Simulation summary

PBE predicts that monoclinic ordered LiGa0.5Al0.5O2 in C2/m, no. 12 (+2% biaxial strain in the (001) plane) has a lattice constant a of 9.992 Å, a b lattice parameter of 2.943 Å, a unit-cell parameter c of 4.974 Å, a calculated density of 4.041 g/cm3, an average nearest-neighbor distance ⟨dNN⟩ of 1.985 Å and a shortest Al–neighbor distance in the first coordination shell of 1.928 Å.

mBJ predicts that cubic CaMgFeH6 (calcium magnesium iron hydride) in F-43m, no. 216 has a computed minimum vertical band gap of 2.971 eV.

PET-OMat-S (machine-learned potential) gives FeNiP2Br2 in Pm (-2.4% biaxial strain in the (001) plane) (remark: doubtful: it relaxed to a cell whose proportions differ from the given one's by over 8%) an average volume per atom of 17 Å^3/atom.

SevenNet-l3i5 (machine-learned potential) gives tetragonal Mo4MnFeB4 (molybdenum manganese iron boride) in P4/m, no. 83 an E_f of -0.5 eV atom⁻¹.

PBE predicts that tetragonal TiSnS4 (titanium tin sulfide) in I-4m2, no. 119 (at 3 GPa) has a lattice constant a of 4.896 Å, a unit-cell parameter c of 11.64 Å, a calculated density of 3.508 g/cm3, an average nearest-neighbor distance ⟨dNN⟩ of 2.421 Å, a shortest S–neighbor distance in the first coordination shell of 2.352 Å and a longest S bond length in the first coordination shell of 2.511 Å.

CHGNet 0.3.0+D3(BJ) (machine-learned potential) predicts that Ruddlesden-Popper Ba2SnO4 in I4/mmm (-2.4% biaxial strain in the (001) plane) has a lowest ω_opt(Γ) (< 0 if imaginary) of 65.80 1/cm.

MACE-MPA-0 (machine-learned potential) gives cubic BaZrO3 in Pm-3m, no. 221 (+2% biaxial strain in the (111) plane) an energy relative to the unstrained structure of 10.18 meV/atom and a mean in-plane stress σ∥ (positive = tensile) of 5.184 GPa.

PBEsol gives monoclinic ordered In0.5Ga0.25Al0.25Sb in Pm, no. 6 (remark: without LO-TO splitting) a maximum zone-center phonon frequency (no LO-TO splitting) of 310 1/cm.

r2SCAN gives InSb in Pmmn (+1% biaxial strain in the (100) plane, other dimensions held) a computed electronic band gap of 0.0 eV. When unstrained InSb (zincblende, F-43m) is measured, the band gap is 0.17 eV (300 K).

PBE gives Ni3Pd in Pmmn (no spin) a density of states within about 0.2 eV of the Fermi energy of 3.166 states/eV per atom and an energy with respect to the ferromagnetically initialized state of 82.73 meV per Ni atom.

PET-OMat-S (machine-learned potential) gives trigonal Mg2ZnO3 (magnesium zinc oxide) in P-3m1, no. 164 (-1% biaxial strain in the (0001) plane) an average volume per atom of 10 Å^3/atom.

LDA predicts that tetragonal ordered Sc0.5Ga0.5N in P4/mmm, no. 123 has a bulk elastic modulus of 224 GPa.

PBE predicts that tetragonal ordered Ge0.1Si0.9 in I-4m2, no. 119 (+0.8% uniaxial strain along [100]) has an electron band mass of 0.27 m₀.

PBE predicts that tau-AlMn has a net magnetic moment μ of 1.2 μB per atom.

PBEsol predicts that orthorhombic GaAl2P2As in Imm2, no. 44 (+3% shear strain between [001] and [100]) (remark: without LO-TO splitting) has a maximum zone-center phonon frequency (no LO-TO splitting) of 435 1/cm.

LDA predicts that hexagonal CdS (cadmium sulfide) in P63/mmc, no. 194 (+2% uniaxial strain along [11-20]) has a computed electronic band gap of 0.5 eV. When unstrained CdS (β) is measured, the band gap is 2.5 eV (single crystal).

vdW-DF2 gives rhombohedral Mg2PI in R3m, no. 160 a computed minimum vertical band gap of 0.994 eV.

PBEsol predicts that monoclinic GdGa2AlO6 (gadolinium gallium aluminum oxide) in Cm, no. 8 has a computed electronic band gap of 2.6 eV.

PBE0@PBE gives monoclinic ZnSnF6 (zinc tin fluoride) in Pm, no. 6 (-3% biaxial strain in the (100) plane) a computed minimum vertical band gap of 4.909 eV.

PBEsol gives rhombohedral Sr-Cd-Tl-In compound Sr2Cd4TlIn in R-3m, no. 166 an E_f of -0.3 eV atom⁻¹.

AM05 predicts that rhombohedral Na2FBr in R-3m, no. 166 (on the lattice of Na2FCl) has a computed minimum vertical band gap of 3.243 eV.

PBE gives orthorhombic HgSb (mercury antimonide) in Pbca, no. 61 an average volume per atom of 31 Å^3/atom.

r2SCAN predicts that monoclinic SbNb2VO10 in Pm, no. 6 has a mean distance between the antimony site and the 6 closest atoms of 1.957 Å.

PET-OMat-S (machine-learned potential) gives Hf2N in P42/mnm an E_f of -1.3 eV atom⁻¹.